Computed values

Task: estimate the PBE result for a neutral O interstitial in YScAlN3 [C2/m, no. 12] (36-site supercell).
Answer: maximum host-atom displacement 0.360 Å

Q: What does PBE give for a neutral Ca interstitial in CaAg [Cmcm] (24-atom cell)?
A: The maximum host-atom displacement is 2.879 Å.

Task: estimate the PBE result for a neutral O interstitial in Ni [Fm-3m] (27-atom cell).
Answer: maximum host-atom displacement 0.132 Å

Task: estimate the PBEsol result for a neutral F interstitial in wurtzite beryllium oxide [P63mc, no. 186] (36-site supercell).
Answer: maximum host-atom displacement 0.812 Å

Q: What does PBE give for a neutral F interstitial in ReSTe [I-4m2] (24-atom cell)?
A: The maximum host-atom displacement is 0.034 Å.

Q: What does r2SCAN give for a neutral B interstitial in B2 nickel monoaluminide [Pm-3m, no. 221] (32-site supercell)?
A: The maximum host-atom displacement is 0.392 Å.

Task: estimate the LDA result for a neutral Li interstitial in Ba2OI2 [Ibam] (30-atom cell).
Answer: maximum host-atom displacement 0.234 Å

Task: estimate the PBE result for a neutral Li interstitial in rock-salt PbSe [Fm-3m] (32-atom cell).
Answer: maximum host-atom displacement 0.312 Å

Q: What does PBEsol give for a neutral P self-interstitial in In3P2Sb [P2, no. 3] (24-site supercell)?
A: The maximum host-atom displacement is 0.811 Å.

Q: What does LDA give for a neutral Li interstitial in magnesium oxide (54-site supercell)?
A: The maximum host-atom displacement is 0.224 Å.

Q: What does PBE give for a neutral O interstitial in wurtzite ZnO [P63mc] (36-atom cell)?
A: The maximum host-atom displacement is 0.765 Å.

Q: What does PBE give for a neutral O interstitial in Si4Ge3C [P-43m] (32-atom cell)?
A: The maximum host-atom displacement is 0.649 Å.